| Formula | Space group | System | Method | Remark | Result |
|---|---|---|---|---|---|
| m-ZrO₂ | - | carbon substituting for oxygen adjacent to hafnium substituting for zirconium (C_O–Hf_Zr), charge -1, spin 1/2, on the O site with 4 Zr at a mean 2.21 Å, about C1 symmetry, nucleus: Zr with 6 O at 2.06 to 2.33 Å and 1 C at 2.19 Å, 2.19 Å from the atom with the most spin | PBEsol on HSE06 geometries | this charge is never the stable one; the isotropic part is numerically unsure by about 3 MHz; the isotropic part lacks core polarization | isotropic ⁹¹Zr HFCC -30.1 MHz |
| hydroxylated α-Al2O3(1-102), with 4.1 terminal OH and 4.1 bridging OH per nm² | - | band of the bend of OH bonded to three Al (the 3rd highest in wavenumber of 4 such; one mode per cell) at the reacting site after the step O-H* + SiMe3(NMe2) → O-SiMe3* + HNMe2, 1.2 nm² cell | PBEsol | not checked against measurements; the product may have lower forms | surface-normal component of the infrared intensity per cell 9.5 km/mol |
| amorphous Ga-Zn-O with Ga:Zn = 2:1 | - | O atom (bonded to 3 Ga at 1.84 to 1.93 Å) (the higher in coupling of 2 such), quenched sample no. 5, free of defects | HSE06 on r2SCAN geometries | such values missed their lab check; a learned potential made the glass | ¹⁷O quadrupolar coupling constant C_Q 6.00 MHz |
| hexagonal TaN | P6̄m2, hexagonal | vacancy-mediated migration of iron, substitutional on the Ta site, paired with V_Ta | optB86b-vdW on r2SCAN geometries | the same calculation in r2SCAN missed its lab check | activation energy of diffusion at a fixed vacancy concentration 2.78 eV |
| amorphous Ga-Zn-O with Ga:Zn = 1:2 | - | O atom (bonded to 2 Ga and 2 Zn at 1.90 to 2.09 Å), quenched sample no. 4, free of defects | r²SCAN | such values missed their lab check; a learned potential made the glass | ¹⁷O quadrupolar coupling constant C_Q 2.50 MHz; EFG asymmetry parameter η 0.54 |
| hexagonal Ru | P6₃/mmc, hexagonal | (112̄2) cleavage | r²SCAN | this method missed its lab check; leaves out plastic flow and lattice trapping | mode I critical stress intensity factor from the Griffith criterion, minimized over crack-front directions 1.91 MPa m^0.5; mode I critical stress intensity factor from the Griffith criterion, maximized over crack-front directions 1.94 MPa m^0.5 |
| V_O + H near the interface of a-ZrO₂ on a-Al₂O₃ | - | 5.4 Å into the a-ZrO₂ from interface 1 | HSE06 | one site in one model; a lower structure may be missing; the passivant doesn't stay bonded at the defect; includes a wider rearrangement of the stack; not checked against measurements | hydrogen binding energy with respect to interstitial H 5.8 Å into amorphous ZrO₂ (positive = bound), Fermi level at the valence-band maximum of amorphous ZrO₂ -0.52 eV; EB, positive when bound, relative to interstitial H 5.8 Å deep in amorphous ZrO₂, EF at the centre of the amorphous ZrO₂ gap -0.52 eV |
| formation of CH₃CH(CH₂)OH* and H* from CH₃CH(CH₃)OH* on the Rh(111) slab with EtCp preadsorbed at a surface density of 1.9 nm⁻² | - | lateral cell area: 1.57 nm² | rev-vdW-DF2 | this method missed its lab check on clean surfaces' barriers; it binds differently on the clean surface; the clean surface's cell may differ in width | TS energy shift, covered minus clean surface, gas-referenced 0.25 eV |
| MoO₂Br₂(ads) → MoO₂Br(ads) + Br(ads) on Mo(110) at a NH precoverage of 10.7 nm⁻² | - | lateral cell area: 1.12 nm² | optB88-vdW//rev-vdW-DF2 | the same calculation in rev-vdW-DF2 missed its lab check on clean surfaces' barriers; the layer rearranges into a higher form than its reference, and a lower one may exist | intrinsic activation energy of the surface step, from the adsorbed reactant 0.78 eV; ETS relative to the gas-phase reactant -2.28 eV; TS energy shift, covered minus clean surface, gas-referenced 2.84 eV |
| amorphous Ga-Zn-O with Ga:Zn = 5:1 | - | O atom (bonded to 2 Ga and 1 Zn; 3.90 Å from the defect) at interstitial H (charge -1; as a hydroxyl; nearest metals Ga at 2.5 Å, Zn at 2.6 Å, Ga at 2.7 Å, Zn at 2.8 Å and Ga at 3.0 Å) | r²SCAN | such values missed their lab check; a learned potential made the glass; metals trap two of the electrons | ¹⁷O quadrupolar coupling constant C_Q 5.82 MHz; EFG asymmetry parameter η 0.26 |
| the transition state of the gas-phase ligand exchange Ir(acac)(cod) + BCl3 → Ir(cod)Cl + BCl2OC(CH3)(CHC(CH3)(O)) | - | singlet path, step 2 of 2; acac: acetylacetonate, cod: 1,5-cyclooctadiene | ωB97X-D3(BJ) | - | interatomic distance R(Ir-O) for the bond cleaved during the reaction 2.10 Å; Mayer bond order (MBO) of the Ir–O bond cleaved during the reaction 0.30; interatomic distance R(B-Cl) for the bond cleaved during the reaction 2.48 Å; Mayer bond order (MBO) of the B–Cl bond cleaved during the reaction 0.35; d(Ir–Cl) for the bond formed by the reaction 2.38 Å; Ir–Cl Mayer BO (bond made in the reaction) 0.56 |
| β-Si3N4(0001) with 6.0 NH2 and 6.0 NH per nm² | - | band of the symmetric Si-N stretch of NH bonded to two Si (mixed with the symmetric Si-O stretch of O bonded to C and Si; one mode per cell) at the reacting site after the step N-H* + SiPh(OMe)3 → N-SiPh(OMe)2* + MeOH, 1.5 nm² cell | PBEsol | not checked against measurements; the product may have lower forms; rough, from few k-points | IIR per cell (in-plane, x + y) 18 km/mol |
| HfZrO₄ | Pc, monoclinic | silicon substituting for hafnium adjacent to interstitial oxygen (Si_Hf–Oᵢ), polar orthorhombic phase, Hf and Zr in alternate (001) planes, charge +1, spin 1/2, about C1 symmetry, nucleus: O with 1 O at 1.31 Å and 1 Si at 1.83 Å, part of the defect and with the most spin | HSE06 | this charge is never the stable one | smallest-magnitude principal value of the ¹⁷O hyperfine tensor 46.6 MHz; principal component of A(¹⁷O) with the second-largest magnitude 49.8 MHz; largest-magnitude principal value of the ¹⁷O hyperfine tensor -256 MHz; A_iso^core(¹⁷O) 84.8 MHz |
| clean (111) surface of iridium | - | band of the antisymmetric deformation of CH3 bonded to Ir (mixed with the antisymmetric deformation of CH3 bonded to Pt; 2 modes per cell) at the reacting site after the step Pt(MeCp)Me3 → Pt(MeCp)Me2* + Me*, A_cell = 1.0 nm² | PBEsol | such values missed their lab check in r2SCAN+rVV10; other bonds also changed, which the equation doesn't show; the product may have lower forms | mean harmonic wavenumber weighted by IR intensity 1350 cm-1 |
| amorphous 1:2:1 indium-gallium-zinc oxide | - | 36 Ga atoms, quenched sample no. 6, free of defects | r²SCAN | not checked against measurements; a learned potential made the glass | width (standard deviation) of the distribution of initial-state 1s shifts over gallium atoms 0.24 eV; initial-state min(EB) − ⟨EB⟩ for Ga 1s -0.50 eV; maximum initial-state Ga 1s binding-energy shift relative to the mean over these atoms 0.61 eV |
| I transfer from adsorbed SiH₂I₂ to the surface, leaving adsorbed SiH₂I, on Si-terminated C54-TiSi₂(111) already bearing 3.7 N(CH₃)₂ per square nanometer | - | lateral cell area: 1.36 nm² | r2SCAN+rVV10//rev-vdW-DF2 | not checked against measurements; it may split as it lands | ΔE of reaction with adsorbates at infinite separation -0.46 eV |
| bare GaAs(110) | - | surface As atom (bonded to 3 Ga, and to W of the adsorbate; 0.3 Å below the adsorbate-free surface's top heavy atom) beside the adsorbed product of the step WF6 → WF5* + F*, coverage 0.74 per nm² | r2SCAN on r2SCAN+rVV10 geometries | the product may have lower forms | Bader effective charge of arsenic in the ground state -0.74 e |
| 4H-SiC | P6₃mc, hexagonal | chlorine substituting for carbon adjacent to interstitial hydrogen (Cl_C–Hᵢ), at the k site of the C sublattice, magnetization 1 μB (charge state +1) and 0 μB (charge state 0), metastable geometry in charge state 0 | r2SCAN + one-dimensional multiphonon theory with HSE06 coupling | depends on the cell's size; near or past the s-wave limit, so it only shows fast capture; such values missed their lab check badly, and real capture can be far faster | electron capture cross-section σn at 300 K via direct multiphonon emission, defect charge q = +1 before capture 3.3e-13 cm² |
| amorphous In-Ga oxide (In:Ga = 1:2) | - | O atom (neighbours Ga at 1.95 Å (which has 5 O), In at 2.10 Å (6 O), In at 2.11 Å (6 O); 3.62 Å from the defect) at an O vacancy (charge 0; the missing O was bonded to 2 In and 1 Ga; nearest metals Ga at 1.6 Å, In at 1.9 Å, In at 2.4 Å, Ga at 3.0 Å and Ga at 3.4 Å), 1 eV broadening, energy scale calibrated to ZnO's measured peak | r2SCAN with half a core hole | such values missed their lab check; a learned potential made the glass | onset energy of the oxygen K-edge NEXAFS spectrum at the 0.25 Mb level 531.44 eV; intensity-weighted mean energy of the O K-edge absorption (528–548 eV) 538.59 eV; location of the 1st of 3 maxima in the O K-edge absorption cross-section 533.5 eV; E_peak (O K-edge XAS, 2nd of 3 peaks) 537.8 eV; O K-edge XANES peak position (peak 3 of 3) 540.2 eV |
| dissociation CH₂CO* → CH₂* + CO* on the Si-terminated RhSi(011) surface (MnP structure, axis setting b < a < c) precovered with 15.2 Si atoms per nm² | - | lateral cell area: 1.58 nm² | RPBE//rev-vdW-DF2 | an adsorbed state may be short-lived; the surface itself rearranges | reverse activation barrier from the separately adsorbed products 1.23 eV |
| amorphous Ta₅₀N₃₂O₁₈ with one added Bi atom | - | optimized from starting points in the largest free-volume pockets, avg. over sites | r²SCAN | a learned potential made the glass | Bader partial charge of bismuth at the transition state of the lowest-activation-energy hop -0.27 e; volume enclosed by the zero-flux surfaces around Bi at the lowest-barrier hop's saddle point 28.4 Å^3; magnetic moment of Bi at the saddle point of the lowest-barrier hop 0 μB; distance from Bi to its nearest atom at the easiest hop's saddle 2.59 Å |
| 4-atom Co nanocluster on a bare rutile TiO₂(110) support | - | lowest-energy structure found, unreacted with the surface | PBEsol | the same calculation in r2SCAN+rVV10 missed its lab check; an atom lies within the surface; includes the cost of raising sunken adatoms to the surface; includes a change of depth between the clusters; depends on the slab's thickness | dissociation energy for loss of one atom as an isolated adatom -0.18 eV |
| an extra P atom in amorphous Ru50Ta50 | - | relaxed from the largest voids, mean over sites | PBEsol on r2SCAN geometries | not checked against measurements; a learned potential made the glass | E_sol vs. bulk P -1.85 eV; solution energy at the saddle point of the lowest-barrier hop, relative to bulk P -0.73 eV |
| rutile TiO₂ with 1 Ti replaced by Mg and 1 by W in a supercell of 16 formula units | - | minimum-energy configuration among those tried, full stress relaxation, space group 42, ideal-rutile a ≤ b | r2SCAN+rVV10 | this method missed its lab check; functionals disagree on how polar it is; the cell is polar, so this may be a frozen ferroelectric's response; undoped rutile TiO2 comes out much too soft | polar soft-mode frequency ωSM along a 54 cm-1; soft-mode wavenumber along b 54 cm-1; polar soft-mode frequency ωSM along c 63 cm-1; fraction of the a-axis ionic permittivity due to the soft mode 0.18; soft-mode share of the b-axis lattice permittivity 0.18; soft-mode fraction of the ionic dielectric constant along c 0.38 |